DFT results

We ran r²SCAN on hexagonal Sc6MgBi2 (P-62m) and found that its CIE L* is 69, its a* is 5, its b* value is -3 and its chroma C* is 6.